1. reaction Mo(acac)3(g) + 9/2 CH3CH2OH(g) → Mo(s) + 21/2 CH3CHO(g) + 3/2 C2H4(g), acac: acetylacetonate: rev-vdW-DF2 (remark: this method missed its lab check, putting depositions too far uphill) reaction energy without zero-point or thermal corrections 7.24 eV, ΔrG at 200 °C, pi = 1 bar for every gas 0.81 eV, ΔrG at 300 °C, pi = 1 bar for every gas -0.34 eV, ΔrG at 400 °C, pi = 1 bar for every gas -1.48 eV
2. gaseous Ru(O)H⁺, triplet, cation of: hydridooxoruthenium: B2GP-PLYP-D3(BJ)//ωB97X-D3(BJ) (remark: the singlet is spin-contaminated, so the true gap may differ much; a ground state's spin is unsure) singlet–triplet electronic energy gap (ES − ET) 0.10 eV
3. elementary step Mo(HN(CH3)2)(NH2)* → Mo(NH2)* + HN(CH3)2* over β-Mo2N(001) with mixed Mo/N termination: optB88-vdW//rev-vdW-DF2 (remark: the same calculation in rev-vdW-DF2 missed its lab check) transition-state energy relative to the adsorbed reactant 0.72 eV
4. K_ad on free-standing ML h-BN: r2SCAN+rVV10 (remark: the conduction band edge is a weakly bound state; such values missed their lab check) E_CBM - E(+/0) 2.39 eV
5. a Si dangling bond (backed by two Si and one O) with added CH3 near the interface of HfO2/SiO2 on Si(001), 0.6 Å into the Si from interface 1, the upper (001) face of Si against SiO2: HISS (remark: one site in one model; the site was built around H, so may be tight; a lower structure may be missing; not checked against measurements) passivation reaction energy (negative if exothermic) exchanging atoms with graphite and H2 molecules (Fermi level at mid-gap of Si) -1.81 eV, E(products) − E(reactants) for passivation by CH4 yielding 1/2 H2, with εF at silicon midgap -0.35 eV
6. gaseous AsOF2, name: difluorooxoarsenic: r2SCAN-D4//ωB97X-D3(BJ) (remark: not checked against measurements) vertical ionization potential 11.97 eV, IE_ad 11.03 eV, vertical electron affinity (VEA) 3.50 eV, electron affinity E(optimized neutral) − E(optimized anion) 3.87 eV, vertical detachment energy (VDE) of the anion 4.12 eV
7. the gas-phase reaction MoH2Cp2 + SiH3NHSiH3 → MoH(N(SiH3)2)Cp2 + H2, second reactant: a molecular model of an imide bridge; surface modeled: silicon nitride: transition-state theory with Eckart tunneling on r2SCAN-D4//ωB97X-D3(BJ) (remark: not checked against measurements) log10 k_HPL at 100 °C (k in cm³/molecule/s) -45.5, log10 k_HPL at 200 °C (k in cm³/molecule/s) -39.1, log10 k_HPL at 300 °C (k in cm³/molecule/s) -34.8, log10 k_HPL at 400 °C (k in cm³/molecule/s) -31.8
8. 2H-stacked WSe2 (P63/mmc) in which vanadium substitutes for 2% of the tungsten atoms (impurity density 3.2×10²⁰ cm⁻³), bulk layered compound, periodic impurities in the neutral charge state, lattice vectors from r2SCAN+rVV10 before doping, SOC off: TASK on r2SCAN+rVV10 geometries (remark: not checked against measurements) impurity scattering potential for holes (rms matrix element times cell volume) at q = 1.16 Å⁻¹ and 0.22 eV from the valence band edge 26 eV Å³
9. gaseous Cu(OH), name: hydroxocopper: ωB97M-V//ωB97X-D3(BJ) cation relaxation energy (E_relaxed − E_neutral geometry) -0.03 eV, energy of the optimised anion relative to the vertically formed anion -0.02 eV
10. gas-phase ion-pair dissociation e⁻ + SnH2(OH)2 → SnH(OH)2⁺ + H⁻ + e⁻: PBE0-D3(BJ)//ωB97X-D3(BJ) (remark: not checked against measurements) 0 K thermochemical limit for the reaction 10.03 eV
11. bare W(110), reaction HfCp(NMe2)3 → Hf(C5H5)(NMe2)2* + NMe2* (HfCp(NMe2)3 = (cyclopentadienyl)tris(dimethylamido)hafnium) at a full inhibitor layer of methanesulfonic acid (bound by MeSO3H → CH3SO3* + ½ H2; 6.1 per nm²), less one molecule per cell,, 1.48 nm² cell, gas at 10 Pa: transition-state theory on rev-vdW-DF2//r2SCAN+rVV10 (remark: not checked against measurements; a lower path may exist; from a constrained structure, not a true saddle; the inhibitors move aside, over an unknown barrier; with estimated vibrations) log10(k/s⁻¹) from the adsorbed state at 250 °C -51.3
12. melt-quenched amorphous InGaZnO4 (quench rate 270 K/ps), Ga atom (neighbours O at 1.87, 1.90, 1.94 and 2.04 Å; H at 1.70 Å; nearest metal Ga at 3.04 Å; 1.7 Å from the defect) at an O vacancy holding two H (charge 0; as two H on metals; the missing O was bonded to 2 In and 2 Ga; nearest metals Ga at 1.8 Å, In at 2.1 Å, Ga at 2.4 Å, In at 2.5 Å and In at 3.6 Å): HSE06 ΔSCF on r2SCAN geometries (remark: not checked against measurements; a learned potential made the glass) Ga 2p XPS binding energy shift vs. the mean over Ga atoms in the defect-free film 0.24 eV